Calculated properties

According to r2SCAN, an O atom (bonded to 2 In and 1 Zn; 2.59 Å from the defect) at an O vacancy with one H 2.4 Å away (charge -1; as H on metal; the missing O was bonded to 2 In, 1 Ga and 1 Zn; the metals nearest to the vacant site are In at 1.7 Å, Ga at 1.9 Å, Zn at 2.3 Å, In at 2.6 Å and Zn at 3.4 Å) in amorphous In-Ga-Zn oxide (In:Ga:Zn = 1:3:6) (remark: not checked against measurements; a learned potential made the glass; it may ionize in a larger cell; metals trap two of the electrons, and in HSE06 such forms are almost never as stable as charge +1; without the cell's charged background, about 0.2 eV higher per unit of positive charge; with the core hole its sign may differ) has an initial-state O 1s binding-energy shift (relative to its element's mean in the defect-free film) of -0.44 eV and an initial-state O 1s binding-energy shift (relative to the same atom without the defect) of -0.10 eV.

According to PBEsol on r²SCAN geometries, one impact of a neutral 25 eV Xe atom on amorphous SiO2 with 4.1 Si-CH3 per nm² (incident along the normal, aimed at a point 0.1 Å from the highest Si atom, on a line that passes 1.28 Å from H 1.7 Å above the top and 1.40 Å from C 0.8 Å above the top, slab at 0 K, at the moment of the greatest force on the projectile) (remark: not checked against measurements; one trajectory, not a mean; a learned potential made the glass) has a potential energy (relative to the slab at rest and the projectile far away) of 9.62 eV.

At the HSE06 level, the N–Sc complex (N_i–Sc_Al) in aluminium nitride (charge 0, spin 1/2, about Cs symmetry, nucleus: N with 4 Al at 1.87 to 1.90 Å, 2.74 Å from the atom with the most spin, mean of 2 alike) shows an isotropic ¹⁴N hyperfine coupling a of 8.84 MHz, an axial ¹⁴N hyperfine coupling b (A∥ = a + 2b) of 1.97 MHz, a net spin on the atom (in its Voronoi cell) of 0.036 electrons, a net s spin on the atom (in its PAW sphere) of 0.003 electrons and a net p spin on the atom (in its PAW sphere) of 0.025 electrons.

According to LAK on r²SCAN geometries, a Ga atom (bonded to 4 O at 1.83 to 1.90 Å) in amorphous In-Ga mixed oxide with a molar In-to-Ga ratio of 2:1 (defect-free, quenched sample 3) (remark: such values missed their lab check; a learned potential made the glass) has a quadrupole coupling C_Q of ⁷¹Ga of -18.0 MHz.

At the r²SCAN-D4//ωB97X-D3(BJ) level, the gas-phase reaction between Pt(CH3)2(CO)2 and atomic Cl yielding Pt(CH2)(CH3)(CO)2 and HCl by abstraction (remark: the same calculation in ωB97M-V missed its lab check on transition metals' reaction enthalpies) shows a reaction enthalpy at 298 K of -40.9 kJ/mol.

At the r²SCAN on r²SCAN+rVV10 geometries level, one triplet O2 molecule in La2Si2O7 in non-crystalline form (remark: not checked against measurements; a learned potential made the glass; the search can miss sites where the gas takes an electron or reacts) shows a solution energy at the lowest site (from the free gas, negative if bound, median over 5 cells) of 0.41 eV.

At the harmonic transition-state theory on optB88-vdW//rev-vdW-DF2 level, the Langmuir–Hinshelwood step Rh(acac)3* + O* → Rh(acac)2* + CH3C(O)2CHC(CH3)O* over Rh(211) (acac: acetylacetonate) (remark: the same calculation in rev-vdW-DF2 missed its lab check on barriers; only an estimate, as no saddle converged) shows a log10 of the forward rate constant in s⁻¹ (200 °C, per site at unit coverages) of -11.9, a log10 of the forward rate constant in s⁻¹ (300 °C, per site at unit coverages) of -7.5, a log10 of the forward rate constant in s⁻¹ (400 °C, per site at unit coverages) of -4.4 and a log10 of the backward rate constant in s⁻¹ (300 °C, per site at unit coverages) of -18.1.

At the r²SCAN ΔSCF level, an O atom (of a hydroxyl; neighbours Ga at 1.89 Å (which has 5 O), Ga at 2.05 Å (5 O); H at 1.001 Å; 1.0 Å from the defect) at interstitial H (charge +1; as a hydroxyl; nearest metals Ga at 2.4 Å, Ga at 2.4 Å, Zn at 2.6 Å, Zn at 2.7 Å and In at 2.8 Å) in amorphous indium gallium zinc oxide with an atomic ratio of In:Ga:Zn = 1:2:1 (remark: a learned potential made the glass; without the cell's charged background, about 0.2 eV higher per unit of positive charge) shows a core-level O 1s binding-energy shift (relative to its element's mean in the defect-free film) of 1.23 eV.

At the r2SCAN level, an unsupported 0.66-nm-thick nanosheet with (112) faces, made of niobium monophosphide in #109 (6 atomic layers, unlike faces with the top one Nb-terminated, with 3.4 Cl atoms/nm² adsorbed in an ordered layer on the top face, 300 K, current along [1-10]) (remark: not checked against measurements; magnetic here, unlike the bulk, perhaps spuriously; functionals differ widely on its moments) shows a ballistic conductance per width of 2.15 G₀/nm, a ballistic conductance per cross-sectional area of 0.254 ×10¹⁵ S/m², a ratio to the bulk's ballistic conductance per area of 3.85, a ratio to the bulk's conductivity (at the same constant relaxation time) of 1.46, a share of the ballistic conductance in the majority spin channel of 81 % and a ratio to the clean film's ballistic conductance (along the same crystal direction) of 1.78.

According to PBEsol, the band of the bend of OH bonded to Hf (mixed with the Hf-O stretch of OH bonded to Hf; bend of OH bonded to two Hf; one mode per cell) at the reacting site before the step O-H* + SiMe3(NMe2) → O-SiMe3* + HNMe2 on amorphous HfO2 surface model (OH coverage = 6.7 nm⁻²) (1.2 nm² cell) (remark: such values missed their lab check in r2SCAN+rVV10; one small patch, and a learned potential made the glass; less sure, as it couples to atoms that were held) has a harmonic wavenumber of 529 cm-1.

According to PBEsol, H at the coincidence interface of Cu(111) with N-terminated WC-type TaN(0001) (one solute atom per 0.66 nm², matched at 4:3 surface cells, rotated by 30°, TaN strained by -0.6% and -0.6%) (remark: the same calculation in r2SCAN missed its lab check; an idealized interface, with no sites tried inside the TaN; the fracture surfaces are metastable) has a Rice-Wang change in the work of separation per solute atom (negative if embrittling) (solute on the Cu fracture surface) of -0.25 eV.

At the r²SCAN+rVV10 level, an AbbA BccB Ga2SeTe homobilayer of GaSe-type layers, sequence Se-Ga-Ga-Te / Te-Ga-Ga-Se from the bottom up (sites lettered from the bottom, anions in capitals) (remark: not checked against measurements) shows an interlayer spacing between the facing atomic planes of 3.600 Å, an electrostatic potential step (vacuum above minus below) of -28.2 mV, an interlayer shear mode of rigid layers of 12.1 cm-1, an interlayer breathing mode of rigid layers of 22.1 cm-1, a mean electrostatic potential at the upper layer's atoms minus the lower's of -29.5 mV and an electron transfer from the lower layer to the upper of 0.83 ×10¹² cm⁻².

At the RPBE//rev-vdW-DF2 level, Co(acac)3 adsorbed on Co/Si-terminated CoSi(100) precovered with 5.1 Cl per nm² (1.56 nm² cell, acac: acetylacetonate) (remark: the same calculation in rev-vdW-DF2 missed its lab check on clean surfaces) shows an adsorption energy (negative if bound) of 0.37 eV.

According to r2SCAN, a Ga atom (bonded to 4 O; 2.38 Å from the defect) at an O vacancy with one H 2.4 Å away (charge -1; as H on metal; the missing O was bonded to 4 Ga; the metals nearest to the vacant site are Ga at 1.2 Å, Ga at 1.5 Å, Ga at 3.2 Å, Ga at 3.4 Å and Ga at 3.4 Å) in am-Ga2O3 (remark: not checked against measurements; a learned potential made the glass; metals trap two of the electrons; without the cell's charged background, about 0.2 eV higher per unit of positive charge; with the core hole its sign may differ) has an initial-state Ga 1s binding-energy shift (relative to its element's mean in the defect-free film) of -0.01 eV and an initial-state Ga 1s binding-energy shift (relative to the same atom without the defect) of -0.04 eV.

According to DD-r²SCAN, In-site Cd in bixbyite diindium trioxide in #206 (on the In site with 6 O neighbours at a mean 2.19 Å, net spin 2 μB at charge +1 and 1 μB at charge 0) (remark: the same atoms are lower as another defect; such barriers missed their lab check, and real ones can be far lower) has a classical capture barrier from the configuration-coordinate curves (electron capture at charge +1) of 0.79 eV and a Marcus capture barrier (electron capture at charge +1) of 0.71 eV.

According to PBEsol, the band of the Si-N stretch of NH bonded to Hf and Si (one mode per cell) at the reacting site after the step N-H* + Hf(MeCp)2Me(OMe) → N-Hf(MeCp)2(OMe)* + CH4 on β-Si3N4(0001) with 6.0 NH2 and 6.0 NH per nm² (1.5 nm² cell) (remark: such values missed their lab check in r2SCAN+rVV10; the product may have lower forms) has a harmonic wavenumber of 859 cm-1.

According to HSE06 on r²SCAN geometries, an O vacancy holding one H (charge 0; as H on metal; the missing O was bonded to 2 Ga and 1 Zn; nearest metals Ga at 1.7 Å, Ga at 1.8 Å, Zn at 2.0 Å, Zn at 3.8 Å and In at 3.8 Å) in am-InGaZnO4 (remark: not checked against measurements; a learned potential made the glass; it may ionize in a larger cell; this form is never the stable one in HSE06) has a standard deviation of the whole ESR pattern from In, Ga and H hyperfine splittings of 87.5 mT, a standard deviation of the whole ESR pattern from In, Ga and H hyperfine splittings (without the nucleus that adds most) of 7.0 mT and a participation ratio of the spin (as a share of a cell of about 170 atoms) of 0.032.

According to r²SCAN on r²SCAN+rVV10 geometries, a C atom (in a molecule with no bond to the surface; bonded to H, C and 2 Co) of intact adsorbed dicobalt hexacarbonyl tert-butylacetylene on hydroxylated α-Al2O3(0001), with 15.3 bridging OH per nm² (coverage 0.73 per nm²) has a Bader charge of C (ground state) of -0.46 e, a Bader charge of C (with the core hole, counting its charge) of -1.28 e and an adsorbate's gain of Bader electrons with the core hole (which overstates the charge transfer) of 0.07.

According to HSE06, a regular Si atom (as a self-trapping site) near the interface of SiO2 on Si(001) (model 2) (4.9 Å into the amorphous SiO2 from interface 2, at a site bonded to 4 O, Fermi level at the VBM of Si) (remark: one site in one model; not checked against measurements) has a formation energy from the neutral site as built (charge 0) of 0.00 eV.

According to rev-vdW-DF2//r²SCAN+rVV10, the removal of one surface atom as InCl3(g) on clean In0.5Ga0.5As(110) surface after uptake of 5.5 Cl atoms/nm² (1.46 nm² cell) (remark: not checked against measurements; a rebuilt layer, which a real surface needn't reach; an upper bound; the alloy is an ordered stand-in) has a removal energy (at the easiest site found, with any ligands taken from the surface) of 2.79 eV.

At the RPBE level, germanium(II) telluride in #160 (polar rhombohedral structure, in compression along [2-1-10], other stresses relaxed) (remark: not checked against measurements; in r2SCAN an instability sets in before the peak) shows an ideal compressive strength (first peak of the true stress) of 12.7 GPa and an engineering compressive strain at the peak stress of 19 %.

According to TASK, an N vacancy near the interface of a SiO2 layer on top of Si3N4 (0.7 Å into the amorphous Si3N4 from interface 1) (remark: one site in one model; a metastable level in HSE06; the same calculation in HSE06 missed its lab check) has a transition level above valence band of amorphous Si3N4 (0/-1) of 2.53 eV.

According to HSE06 on r²SCAN geometries, a Ga atom (bonded to 4 O; 3.71 Å from the defect) at an O vacancy (charge 0; the missing O was bonded to 2 In and 2 Zn; nearest metals Zn at 1.4 Å, In at 1.8 Å, Zn at 2.3 Å, In at 3.1 Å and Zn at 3.2 Å) in amorphous indium gallium zinc oxide with an atomic ratio of In:Ga:Zn = 1:3:2 (remark: such values missed their lab check; a learned potential made the glass) has a quadrupole coupling C_Q of ⁷¹Ga of 6.0 MHz.

According to RPBE on r²SCAN geometries, Pd-site Mg in dipalladium silicide in #189 (the lowest of the inequivalent sites, rich limits set by the pure elements or spontaneous vacancies, ignoring other compounds) (remark: not checked against measurements) has a solution energy (Pd-rich, Mg from bulk Mg) of 0.01 eV and a solution energy (Si-rich, Mg from bulk Mg) of -0.98 eV.

At the BEEF-vdW on rescaled rev-vdW-DF2 geometries level, gallium replacing one silicon atom in the outermost layer of the (210) surface of TiSi terminated by silicon and titanium (axes b < c < a) (remark: the same calculation in rev-vdW-DF2 missed its lab check on pure metals) shows a substitution energy (Ga taken from gaseous GaH3 minus 3/2 H2, Si returned to solid Si) of -0.82 eV and a segregation energy (from the like site 5.0 Å deep, negative if this site is favored) of -0.17 eV.

At the r²SCAN-D4//ωB97X-D3(BJ) level, the gas-phase dissociation Sc(OH)(OiPr)2 → Sc(OH)(OiPr) + OiPr (remark: not checked against measurements) shows a bond dissociation energy at 0 K of 4.79 eV.

According to RPBE//rev-vdW-DF2, TiI4 adsorbed on the CH3-precovered Al-terminated Al3Ti(110) surface (7.1 CH3/nm²) (1.4 nm² cell) (remark: the same calculation in rev-vdW-DF2 missed its lab check on clean surfaces; the layer has a lower arrangement that the search missed; the search may have missed a lower arrangement of the layer; the layer is metastable) has an adsorption energy (negative if bound) of 0.22 eV.

At the PBEsol (partly with r²SCAN force constants) + T-matrix and Boltzmann transport level, Cr on C's site in 4H-SiC in P63mc (4H polytype, quasi-cubic (k) C site, neutral, 2 unpaired electrons, Cr relaxed off the site, like an interstitial beside a vacancy, 1e20 defects/cm³) (remark: the same calculation in r2SCAN missed its lab check; leaves out scattering by the defect's spin or reorientation; from a small supercell, whose images affect the defect strongly) shows a lattice thermal conductivity at 300 K (perpendicular to c) of 153 W/(m K) and a lattice thermal conductivity at 300 K (along c) of 140 W/(m K).

According to r²SCAN+rVV10, free-standing defect-free H-phase WSe2 monolayer with one In adatom, at 2% biaxial tensile strain (where it lands, in a periodic sheet of 81 atoms) (remark: the spin state depends on the k-mesh) has a highest filled level relative to the vacuum (on the atom's side) of -3.71 eV and a lowest empty level relative to the vacuum (on the atom's side) of -3.63 eV.

According to r²SCAN molecular dynamics, the recoil ejection of SiH3 from the surface of Si(110), with one H on each top Si atom, then modified (added H: 9.6 per nm²) (kick along the outward normal to the group SiH3 as a whole, which has 1 Si-Si bond to the surface and whose Si lies 2.44 Å below the highest atom, 1.25 nm² cell at 0 K, one trajectory after a recoil of 8.292 eV) has a gain in potential energy (at 53.9 fs) of 1.95 eV, a gain in potential energy (at 62.84 fs) of 2.20 eV, a gain in potential energy (at 71.94 fs) of 2.49 eV, a gain in potential energy (at 82.04 fs) of 2.83 eV, a gain in potential energy (at 92.64 fs) of 3.02 eV and a gain in potential energy (at 104.45 fs) of 3.07 eV.

According to B3LYP-D4/C-PCM, TS2 of Ge–Si bond oxidation by HO2⁻(aq), GeH2(SiH3)–SiH3 model cluster of SiGe (4 further explicit waters, etchant at 1 mol/L, multistep oxidation; at this point: Ge-Si breaks) has a Ge-Si distance (bond to the leaving group) of 3.205 Å and a magnitude of the imaginary frequency of 67 cm-1.

At the HSE06 ΔSCF on r²SCAN geometries level, an O atom (neighbours Zn at 1.94 Å (which has 4 O), Zn at 1.96 Å (4 O), Zn at 2.01 Å (4 O), Zn at 2.01 Å (3 O); 2.4 Å from the defect) at an O vacancy (charge 0; the missing O was bonded to 2 In and 1 Zn; nearest metals Zn at 1.2 Å, In at 1.9 Å, In at 2.1 Å, Zn at 3.2 Å and Zn at 3.4 Å) in amorphous In-Zn mixed oxide with a molar In-to-Zn ratio of 1:3 (remark: not checked against measurements; a learned potential made the glass) shows a core-level O 1s binding-energy shift (relative to its element's mean in the defect-free film) of 0.19 eV.